* potassium tantalum oxide K<sub>3</sub>TaO<sub>8</sub> in #121, biaxially strained by -0.75% in the (001) plane: r2SCAN lowest optical phonon at the zone centre (negative if imaginary) 43.30 cm⁻¹, mean electronic relative permittivity 2.615, long-wavelength refractive index (mean over directions) 1.617, birefringence (extraordinary less ordinary index) 0.020
* alpha-alane (AlH<sub>3</sub>), uniaxial strain ε = +2% along [0001]: r2SCAN lowest optical phonon at the zone centre (negative if imaginary) 319.5 cm⁻¹
* CsPbCl3 in Pm-3m, on the lattice of CsPbBr3: PBE lowest optical phonon at the zone centre (negative if imaginary) -83.37 cm⁻¹
* ordered Sn<sub>0.4</sub>Si<sub>0.6</sub>C in #156: PET-OMat-S (machine-learned potential) lowest optical phonon at the zone centre (negative if imaginary) 80.96 cm⁻¹
* intermetallic YAg<sub>2</sub> in #191: r2SCAN lowest optical phonon at the zone centre (negative if imaginary) 71.79 cm⁻¹
* potassium mercury bromide KHgBr<sub>3</sub> in #161: PET-OMat-S (machine-learned potential) lowest optical phonon at the zone centre (negative if imaginary) -55.23 cm⁻¹
* titanium nickel silicide TiNiSi<sub>2</sub> in #123: PBEsol lowest optical phonon at the zone centre (negative if imaginary) 62.89 cm⁻¹
* CuAl in P-6m2, -2.25% uniaxial strain along [0001]: EAM (force field) lowest optical phonon at the zone centre (negative if imaginary) 161.6 cm⁻¹
* intermetallic NbMo<sub>4</sub> in #69: PET-MAD-S 1.6 (machine-learned potential) lowest optical phonon at the zone centre (negative if imaginary) 82.45 cm⁻¹
* trigonal Te, uniaxial strain ε = -0.8% along [1-100]: PBEsol lowest optical phonon at the zone centre (negative if imaginary) 79.25 cm⁻¹
* wurtzite InSb in P63mc: PET-OMat-S (machine-learned potential) lowest optical phonon at the zone centre (negative if imaginary) 30.75 cm⁻¹
* gamma-P<sub>3</sub>N<sub>5</sub> in #44: PBEsol lowest optical phonon at the zone centre (negative if imaginary) 250.0 cm⁻¹, mean electronic relative permittivity 5.317, long-wavelength refractive index (mean over directions) 2.306
* anatase-type ZrO2 in I41/amd: SevenNet-0 (machine-learned potential) lowest optical phonon at the zone centre (negative if imaginary) 130.8 cm⁻¹
* trigonal Se in #152, biaxially strained by +3% in the (0001) plane: LDA (remark: doubtful: it relaxed to a cell whose proportions differ from the given one's by over 8%) lowest optical phonon at the zone centre (negative if imaginary) 128.9 cm⁻¹
* GeAsSe, sheet, -1% uniaxial strain in its plane, at right angles to a shortest lattice vector: PBE lowest optical phonon at the zone centre (negative if imaginary) 26.91 cm⁻¹
* half-Heusler TiNiSn: LDA lowest optical phonon at the zone centre (negative if imaginary) 232.3 cm⁻¹
* bismuth telluride BiTe in #225, (110)-plane biaxial strain: +1.5%, cell clamped out of plane: PBE lowest optical phonon at the zone centre (negative if imaginary) 78.59 cm⁻¹
* ordered ZnSe<sub>0.5</sub>Te<sub>0.5</sub> in #156: r²SCAN+rVV10 lowest optical phonon at the zone centre (negative if imaginary) 45.54 cm⁻¹
* ordered Hg<sub>0.5</sub>Zn<sub>0.5</sub>Te in #156, at the lattice parameters of CdZnTe<sub>2</sub>: SevenNet-l3i5 (machine-learned potential) lowest optical phonon at the zone centre (negative if imaginary) 27.23 cm⁻¹
* lutetium gallium oxide LuGaO<sub>3</sub> in #194, uniaxial strain ∥ [1-100]: -3.6%, transverse dimensions constant: MACE-MPA-0+D3(BJ) (machine-learned potential) lowest optical phonon at the zone centre (negative if imaginary) 73.94 cm⁻¹
* Ca<sub>3</sub>BN<sub>2</sub>Br<sub>3</sub> in #155: PET-MAD-S 1.6 (machine-learned potential) lowest optical phonon at the zone centre (negative if imaginary) 51.88 cm⁻¹
* Hf3TaNb2C6 in P-3m1: PET-MAD-S 1.6 (machine-learned potential) lowest optical phonon at the zone centre (negative if imaginary) 74.18 cm⁻¹
* gallium sulfide GaS, two-dimensional structure, in-plane ε<sub>xx</sub> = ε<sub>yy</sub> = +2.4%: r²SCAN+SOC lowest optical phonon at the zone centre (negative if imaginary) 73.36 cm⁻¹
* CuNiAl3 in P3m1: SevenNet-0 (machine-learned potential) lowest optical phonon at the zone centre (negative if imaginary) 109.6 cm⁻¹
* ordered GaAs<sub>0.875</sub>P<sub>0.125</sub> in #156, biaxially strained by -0.8% in the (0001) plane: PBEsol lowest optical phonon at the zone centre (negative if imaginary) 30.28 cm⁻¹
* 1T-HfSe<sub>2</sub> in #164: CHGNet 0.3.0+D3(BJ) (machine-learned potential) lowest optical phonon at the zone centre (negative if imaginary) 88.65 cm⁻¹
* rock-salt TiN in Fm-3m, +1.5% biaxial strain in the (001) plane, other dimensions held: MEAM (force field) lowest optical phonon at the zone centre (negative if imaginary) 437.3 cm⁻¹
* orthorhombic tridymite (SiO2) in C2221, +1.5% biaxial strain in the (001) plane: PBEsol lowest optical phonon at the zone centre (negative if imaginary) 39.91 cm⁻¹, mean electronic relative permittivity 2.181, long-wavelength refractive index (mean over directions) 1.477 [experimental value: unstrained SiO2 (amorphous): electronic permittivity 2.25; unstrained SiO2 (tridymite): refractive index 1.47 (average)]
* B2NP in Cmm2: PET-OMAD-S+D3(BJ) (machine-learned potential) lowest optical phonon at the zone centre (negative if imaginary) -47.44 cm⁻¹
* α-Co in #194, biaxially strained by +2.4% in the (0001) plane: r2SCAN (remark: doubtful: the result may have an error that comes from the set-up or the analysis) lowest optical phonon at the zone centre (negative if imaginary) -224.6 cm⁻¹
* sodium oxide Na<sub>2</sub>O in #224, under 2 GPa pressure: PET-OMat-S (machine-learned potential) lowest optical phonon at the zone centre (negative if imaginary) -61.48 cm⁻¹
* L10 PdFe in P4/mmm: EAM (force field) lowest optical phonon at the zone centre (negative if imaginary) 170.3 cm⁻¹